First-principles data

- MoP (P-6m2), Zn on P's site, rich limits set by the pure elements or spontaneous vacancies, ignoring other compounds: optB86b-vdW on r²SCAN geometries (remark: not checked against measurements) dissolution energy of Zn from bulk Zn (Mo-rich) 0.75 eV, dissolution energy of Zn from bulk Zn (P-rich) 2.12 eV
- initially bare Al(111), then modified (added Br: 3.6 per nm²), recoil ejection of AlBr from the surface, kick along the outward normal to the group AlBr as a whole with ligands that it shared with its neighbours, which has 9 Al-Al and 1 Br-Al bonds to the surface and whose Al lies 2.66 Å below the highest atom, 0.83 nm² cell at 0 K, one trajectory after a recoil of 3.212 eV: r²SCAN molecular dynamics z(260.97 fs) − z(0) for AlBr 3.50 Å, z(373.94 fs) − z(0) for AlBr 4.01 Å
- alpha-Al2O3 (R-3c), Hf on Al's site next to Zr on Al's site, charge -1, spin 1/2, about C1 symmetry, nucleus: O with 3 Al at 1.83 to 2.12 Å and 1 Hf at 2.12 Å, 3.29 Å from the atom with the most spin: PBEsol on HSE06 geometries ¹⁷O Fermi contact term -3.58 MHz, anisotropic ¹⁷O hyperfine coupling constant b (A∥ = a + 2b) -3.99 MHz, ¹⁷O NQCC 2.55 MHz, atomic spin population (Voronoi partitioning) 0.048 electrons
- bond-breaking step Ir(CH2CHCH2)(CO)3* → Ir(CH2CHCH)(CO)3* + hydrogen adatom on iridium (211) with a preadsorbed NH density of 7.7 nm⁻², periodic surface cell of 1.82 square nanometres: rev-vdW-DF2 (remark: this method missed its lab check on clean surfaces' barriers; the barrier may be far too high, as the path may not begin at the reactant's lowest pose; the barrier may be far too high, as the top wasn't joined to the reactant; no saddle, as the path falls straight to the products; further bonds break past the saddle) peak energy of the proposed reaction pathway with respect to the gaseous reactant -1.98 eV
- otherwise H-covered Si(001)-2×1, reaction Ga(CH3)2* + H* → GaCH3* + CH4(g) (elimination from an adsorbed fragment; the group's CH3 leaves with the other site's H) at the two atoms of one dimer (Ge-Ga(CH3)2 and Ge-H), 2.36 nm² cell: HSE06-D3(BJ)//r²SCAN+rVV10 (remark: its k-points omit Γ, so the gap may be too wide) calculated thin-slab Eg including surface states prior to reaction 2.42 eV, E_HOMO − E_vac of the slab before the reaction step -5.45 eV, E_LUMO − E_vac of the slab before reaction -3.04 eV, calculated thin-slab band gap including surface states at the transition state 2.16 eV, calculated E_gap (thin slab, incl. surface states, after reaction, any gas product removed) 1.99 eV, ε_HOMO of the product slab relative to the vacuum level after removal of any volatile product -4.97 eV
- SiBrCl2(ads) → SiBrCl(ads) + Cl(ads) on tetragonal MoSi2(110) (Mo/Si termination): rev-vdW-DF2 d(Si–Cl) at the transition state for the bond being cleaved 3.32 Å, modulus of the imaginary harmonic frequency of the transition structure on a rigid slab 18 cm^-1, net Bader charge on the adsorbate in the activated complex -0.76 e, zero-point energy correction to the forward activation energy -0.01 eV
- the reaction AlCpI* → Al(Cp)* + I* on Al-terminated D023-ZrAl3(110): rev-vdW-DF2 (remark: this method puts whole depositions too far uphill) reaction energy with each species adsorbed separately -0.14 eV
- the reaction MoO2(acac)2(g) + 4/3 BH3(g) → Mo(s) + 4/3 BH2OC(CH3)(CHC(CH3)(O))(g) + 10/3 CO(g) + 3 H2(g), acac: acetylacetonate: optB88-vdW//rev-vdW-DF2 (remark: this method missed its lab check, putting depositions too far uphill) ΔEel for the reaction 3.77 eV, free energy of reaction, ΔGr, at 200 °C and a partial pressure of 1 bar for each gas -0.43 eV, free energy of reaction, ΔGr, at 300 °C and a partial pressure of 1 bar for each gas -1.17 eV, free energy of reaction, ΔGr, at 400 °C and a partial pressure of 1 bar for each gas -1.91 eV
- α-cristobalite SiO2(101) with 4.9 single silanols per nm², band of the O-H stretch of weakly hydrogen-bonded OH bonded to Si (the higher in wavenumber of 2 such; 2 modes per cell) at the reacting site before the step O-H* + HfCp(NMe2)3 → O-Hf(C5H5)(NMe2)2* + HNMe2, 1.6 nm² cell: r²SCAN+rVV10 (remark: such values missed their lab check in r2SCAN+rVV10) intensity-weighted average harmonic wavenumber 3773 cm^-1, harmonic vibrational frequency upon H-to-D isotopic substitution 2748 cm^-1
- SrO-terminated (001) surface of tetragonal SrTiO3, bare before adsorbing 14.9 HF per nm², reaction HF(g) → HF(surface, split or whole), in-plane supercell area: 1.21 nm2: RPBE//r²SCAN+rVV10 (remark: not checked against measurements; a rebuilt layer, which a real surface needn't reach) cumulative average reaction energy up to this coverage, starting from zero -1.32 eV, ΔEr averaged over the coverage interval starting at 9.9 nm⁻² and ending at this coverage -1.18 eV
- oxygen atom transfer between RuCl2(CO)2 and N2O to give RuOCl2(CO)2 and N2 in the gas phase: PW6B95-D3(BJ)//ωB97X-D3(BJ) (remark: the same calculation in ωB97M-V missed its lab check on transition metals' reaction enthalpies; spin-contaminated; a ground state's spin is unsure) ΔH of reaction at 298 K -52.3 kJ mol⁻¹
- amorphous multicomponent oxide with In, Ga and Zn cations in a mole ratio of 5:1:3, O atom (bonded to 1 In, 1 Ga and 2 Zn; 3.28 Å from the defect) at an O vacancy holding two H (charge 0; as two H on metals; the missing O was bonded to 2 In and 2 Zn; nearest metals In at 2.1 Å, Zn at 2.3 Å, In at 2.4 Å, Zn at 2.6 Å and Zn at 3.7 Å): r2SCAN meta-GGA (remark: not checked against measurements; a learned potential made the glass; with the core hole its sign may differ) O 1s binding energy shift without final-state effects, relative to the O average in the defect-free film -0.01 eV, defect-induced initial-state shift in the O 1s binding energy of the same atom 0.21 eV
- clean AlN(10-10), surface N atom (bonded to 3 Al, and to C of the adsorbate; 0.1 Å below the adsorbate-free surface's top heavy atom) beside intact adsorbed CoCp(CO)2, surface coverage 1.08 nm⁻²: r²SCAN on r²SCAN+rVV10 geometries atoms-in-molecules (AIM) charge on N in the ground state -1.96 e, QTAIM charge of N in the presence of the core hole, including the hole's charge -1.57 e
- HfO2 + 6.25 at.% Gd (cation basis), orthorhombic Pbca, antipolar, with 1.56% of O sites empty to balance the dopant charge, in-plane lattice fixed to the polar phase's (001) plane at -3% biaxial strain, most stable orientation of this phase, one Hf30Gd2O63 special quasirandom structure: DFT-LDA (remark: not checked against measurements) energy relative to the polar o-phase (Pca2_1) film -80.9 meV per formula unit
- first transition state in the aqueous cleavage of the Sn-O bond of Sn(OH)3-OIn(OH)2(H2O) (a cluster model of an oxide of In, Ga, Zn or Sn, such as IGZO or ITO) by HF2⁻, 3 further explicit waters, etchant at 1 mol/L, a path on which the metal first binds the new group; at this point: Sn-F forms: B3LYP-D4/C-PCM Sn-O bond distance (bond to the leaving group) 2.143 Å, imaginary frequency magnitude 101 cm^-1, forming Sn–F bond distance 2.931 Å, angle θ between the incipient bond and the bond to the leaving group (LG) 95 degrees
- a-In-Ga-O (cation ratio In:Ga = 1:1), O atom (bonded to 1 In and 2 Ga at 1.85 to 2.12 Å), defect-free quenched configuration #5: r2SCAN meta-GGA (remark: such values missed their lab check; a learned potential made the glass) C_Q (e²qQ/h) of ¹⁷O 5.75 MHz, asymmetry parameter of the nuclear quadrupole interaction 0.74